YCoOsGe2 in I-4m2
functional: MACE-MPA-0 (machine-learned potential)
lowest zone-center optical phonon frequency (negative if imaginary): 81.50 cm⁻¹